Calculated properties

Within PET-OMAD-S (machine-learned potential), Ge₂NiRu₂Si (space group P3m1) (under an applied pressure of 3 GPa) is found to have a volume of 12.6 Å³/atom.
Within r²SCAN+D3(BJ), Se₄V (space group C2/c) is found to have a volume of 23.7 Å³/atom.